DFT results

CF5NO (#1) by the Bethe-Salpeter equation for an X-ray absorption spectrum (on r²SCAN's bands) -> X-ray absorption cross section at the first maximum of the nitrogen K edge from the Bethe–Salpeter equation 8.203 Mb